Calculated properties

cubic CoAl [Pm3̄m], freestanding NW (wire axis ∥ [111], D = 0.42 nm), 6 atoms per unit cell, composition Al₃Co₃ / r²SCAN on rescaled PBEsol geometries (remark: not checked against measurements) / E − E_bulk per atom at 0 K: 1.753 eV per atom / surface excess energy based on nominal area at 0 K: 2.62 J m⁻²
cubic Ag [Fm3̄m], freestanding (100) thin film (t = 0.41 nm), number of atomic layers N = 2 / PBEsol on rescaled r²SCAN geometries (remark: not checked against measurements) / E − E_bulk per atom at 0 K: 0.582 eV per atom / surface excess energy based on nominal area at 0 K: 1.14 J m⁻²
orthorhombic NiSi [Pnma], freestanding (001) thin film (t = 1.67 nm), slab of 24 atomic layers cleaved to leave Si 0.59 Å above the underlying Ni plane on each face / r2SCAN meta-GGA (remark: not checked against measurements) / E − E_bulk per atom at 0 K: 0.182 eV per atom / surface excess energy based on nominal area at 0 K: 2.05 J m⁻²
CuAl2 [I4/mcm], free-standing 2.26 nm thick (110) film, 21 atomic layers, both faces Al-terminated and cut 1.35 Å above the next Al layer / PBEsol on rescaled r²SCAN geometries (remark: not checked against measurements) / energy ΔE above the bulk crystal at T = 0 K with Al metal as the reservoir for atoms in excess of stoichiometry: 0.095 eV per atom / excess energy normalised by nominal surface area (T = 0 K, extra atoms referred to aluminum metal): 1.19 J m⁻²
cubic Cu [Fm3̄m], freestanding (111) thin film (t = 4.95 nm), number of atomic layers N = 24 / RPBE on rescaled r²SCAN geometries (remark: not checked against measurements) / E − E_bulk per atom at 0 K: 0.033 eV per atom / surface excess energy based on nominal area at 0 K: 1.09 J m⁻²
cubic Pt [Fm3̄m], freestanding (100) thin film (t = 0.78 nm), number of atomic layers N = 4 / RPBE on rescaled PBEsol geometries (remark: not checked against measurements) / E − E_bulk per atom at 0 K: 0.393 eV per atom / surface excess energy based on nominal area at 0 K: 1.58 J m⁻²
CoSi [P213], free-standing 0.65 nm diameter [100] nanowire, 14 atoms per repeat, as Co7Si7 / r2SCAN meta-GGA (remark: not checked against measurements; partly reconstructed from the ideal cut; magnetic here, unlike the bulk, perhaps spuriously) / E − E_bulk per atom at 0 K: 0.934 eV per atom / surface excess energy based on nominal area at 0 K: 2.33 J m⁻²
Nb [Im-3m], free-standing 0.48 nm thick (111) film, 5 atomic layers / PBEsol on rescaled r²SCAN geometries (remark: not checked against measurements) / E − E_bulk per atom at 0 K: 1.229 eV per atom / surface excess energy based on nominal area at 0 K: 2.63 J m⁻²
IrSi [Pnma], free-standing 0.58 nm diameter [010] nanowire, 6 atoms per repeat, as Ir3Si3 / PBEsol on rescaled r²SCAN geometries (remark: not checked against measurements) / E − E_bulk per atom at 0 K: 1.478 eV per atom / surface excess energy based on nominal area at 0 K: 2.42 J m⁻²
cubic Rh [Fm3̄m], freestanding (100) thin film (t = 1.33 nm), number of atomic layers N = 7 / PBEsol on rescaled r²SCAN geometries (remark: not checked against measurements) / E − E_bulk per atom at 0 K: 0.356 eV per atom / surface excess energy based on nominal area at 0 K: 2.79 J m⁻²
cubic Au [Fm3̄m], freestanding (111) thin film (t = 4.05 nm), number of atomic layers N = 17 / r2SCAN meta-GGA (remark: not checked against measurements) / E − E_bulk per atom at 0 K: 0.047 eV per atom / surface excess energy based on nominal area at 0 K: 0.87 J m⁻²
cubic CoSi₂ [Fm3̄m], freestanding (111) thin film (t = 0.61 nm), slab of 6 atomic layers cleaved to leave Si 0.77 Å above the underlying Co plane on each face / r2SCAN meta-GGA (remark: not checked against measurements) / E − E_bulk per atom at 0 K: 0.410 eV per atom / surface excess energy based on nominal area at 0 K: 1.61 J m⁻²
hexagonal MoP [P6̄m2], freestanding (101̄0) thin film (t = 3.08 nm), P-terminated upper face, dissimilar lower face, 22 atomic layers / RPBE on rescaled r²SCAN geometries (remark: not checked against measurements) / E − E_bulk per atom at 0 K: 0.114 eV per atom / surface excess energy based on nominal area at 0 K: 1.93 J m⁻²
cubic Mo [Im3̄m], freestanding (111) thin film (t = 0.18 nm), number of atomic layers N = 2 / PBEsol on rescaled r²SCAN geometries (remark: not checked against measurements) / E − E_bulk per atom at 0 K: 3.866 eV per atom / surface excess energy based on nominal area at 0 K: 3.65 J m⁻²
tetragonal TiAl [P4/mmm], freestanding (111) thin film (t = 0.69 nm), 3 atomic layers thick, indices refer to the four-atom unit cell / PBEsol on rescaled r²SCAN geometries (remark: not checked against measurements) / E − E_bulk per atom at 0 K: 0.539 eV per atom / surface excess energy based on nominal area at 0 K: 1.89 J m⁻²
cubic TiN [Fm3̄m], freestanding (100) thin film (t = 2.96 nm), number of atomic layers N = 14 / r2SCAN meta-GGA (remark: not checked against measurements) / E − E_bulk per atom at 0 K: 0.059 eV per atom / surface excess energy based on nominal area at 0 K: 1.47 J m⁻²
Ir [Fm-3m], free-standing 0.96 nm thick (100) film, 5 atomic layers / RPBE on rescaled r²SCAN geometries (remark: not checked against measurements) / E − E_bulk per atom at 0 K: 0.494 eV per atom / surface excess energy based on nominal area at 0 K: 2.62 J m⁻²
cubic NiSi₂ [Fm3̄m], freestanding NW (wire axis ∥ [100], D = 0.61 nm), 12 atoms per unit cell, composition Ni₄Si₈ / RPBE on rescaled r²SCAN geometries (remark: not checked against measurements; partly reconstructed from the ideal cut; run without spin, though it may be magnetic) / E − E_bulk per atom at 0 K: 0.687 eV per atom / surface excess energy based on nominal area at 0 K: 1.24 J m⁻²
cubic NiAl [Pm3̄m], freestanding (100) thin film (t = 0.72 nm), 5 atomic layers, symmetric Al termination / RPBE on rescaled r²SCAN geometries (remark: not checked against measurements) / energy ΔE above the bulk crystal at T = 0 K with Al metal as the reservoir for atoms in excess of stoichiometry: 0.274 eV per atom / excess energy normalised by nominal surface area (T = 0 K, extra atoms referred to aluminum metal): 1.29 J m⁻²
orthorhombic RhSi [Pnma], freestanding (010) thin film (t = 0.31 nm), number of atomic layers N = 2 / PBEsol on rescaled r²SCAN geometries (remark: not checked against measurements) / E − E_bulk per atom at 0 K: 0.972 eV per atom / surface excess energy based on nominal area at 0 K: 1.78 J m⁻²
cubic W [Im3̄m], freestanding (111) thin film (t = 0.73 nm), number of atomic layers N = 8 / r2SCAN meta-GGA (remark: not checked against measurements; magnetic here, unlike the bulk, perhaps spuriously) / E − E_bulk per atom at 0 K: 1.086 eV per atom / surface excess energy based on nominal area at 0 K: 3.99 J m⁻²
orthorhombic TiSi₂ [Fddd], freestanding (001) thin film (t = 1.7 nm), thickness of 8 atomic layers, lattice parameters ordered a < b < c / r2SCAN meta-GGA (remark: not checked against measurements) / E − E_bulk per atom at 0 K: 0.205 eV per atom / surface excess energy based on nominal area at 0 K: 2.01 J m⁻²
cubic Al [Fm3̄m], freestanding (111) thin film (t = 1.38 nm), number of atomic layers N = 6 / PBEsol on rescaled r²SCAN geometries (remark: not checked against measurements) / E − E_bulk per atom at 0 K: 0.140 eV per atom / surface excess energy based on nominal area at 0 K: 0.97 J m⁻²
cubic RuSi [Pm3̄m], freestanding (100) thin film (t = 1.02 nm), 7 atomic layers, symmetric Si termination / PBEsol on rescaled r²SCAN geometries (remark: not checked against measurements) / E − E_bulk per atom (0 K, μ of excess atoms set to that of diamond-cubic Si): 0.333 eV per atom / surface energy per nominal area at 0 K (excess atoms referenced to diamond-cubic Si): 2.21 J m⁻²
hexagonal VSi₂ [P6₂22], freestanding (0001) thin film (t = 0.63 nm), number of atomic layers N = 3 / RPBE on rescaled r²SCAN geometries (remark: not checked against measurements) / E − E_bulk per atom at 0 K: 0.487 eV per atom / surface excess energy based on nominal area at 0 K: 1.93 J m⁻²
cubic Mo₃Al [Pm3̄n], freestanding (100) thin film (t = 0.93 nm), slab of 7 atomic layers ending in aluminum/molybdenum planes on both sides / r2SCAN meta-GGA (remark: not checked against measurements) / energy ΔE above the bulk crystal at T = 0 K with Al metal as the reservoir for atoms in excess of stoichiometry: 0.555 eV per atom / excess energy normalised by nominal surface area (T = 0 K, extra atoms referred to aluminum metal): 2.72 J m⁻²
hexagonal Ru [P6₃/mmc], freestanding (101̄0) thin film (t = 0.47 nm), 4 atomic planes, both surfaces ending in Ru 0.78 Å above the adjacent plane as cut / r2SCAN meta-GGA (remark: not checked against measurements) / E − E_bulk per atom at 0 K: 1.090 eV per atom / surface excess energy based on nominal area at 0 K: 3.02 J m⁻²
tetragonal TaP [I4₁md], freestanding NW (wire axis ∥ [100], D = 0.49 nm), 4 atoms per unit cell, composition Ta₂P₂ / r2SCAN meta-GGA (remark: not checked against measurements) / E − E_bulk per atom at 0 K: 1.881 eV per atom / surface excess energy based on nominal area at 0 K: 2.35 J m⁻²
TaN [P-6m2], free-standing 0.51 nm thick (10-10) film, 4 atomic layers, unlike faces with the top one Ta-terminated / r2SCAN meta-GGA (remark: not checked against measurements) / E − E_bulk per atom at 0 K: 0.797 eV per atom / surface excess energy based on nominal area at 0 K: 3.01 J m⁻²
orthorhombic Ru₂Si [Pnma], freestanding NW (wire axis ∥ [100], D = 0.43 nm), 6 atoms per unit cell, composition Ru₄Si₂ / RPBE on rescaled r²SCAN geometries (remark: not checked against measurements) / E − E_bulk per atom at 0 K: 1.770 eV per atom / surface excess energy based on nominal area at 0 K: 2.32 J m⁻²
cubic PtAl [P2₁3], freestanding (100) thin film (t = 2.93 nm), 24 atomic planes, top and bottom Al/Pt-terminated and truncated 0.92 Å above the next Al/Pt plane / RPBE on rescaled r²SCAN geometries (remark: not checked against measurements) / E − E_bulk per atom at 0 K: 0.077 eV per atom / surface excess energy based on nominal area at 0 K: 1.22 J m⁻²
hexagonal WC [P6̄m2], freestanding NW (wire axis ∥ [21̄1̄0], D = 0.6 nm), 8 atoms per unit cell, composition W₄C₄ / RPBE on rescaled r²SCAN geometries (remark: not checked against measurements) / E − E_bulk per atom at 0 K: 1.537 eV per atom / surface excess energy based on nominal area at 0 K: 3.51 J m⁻²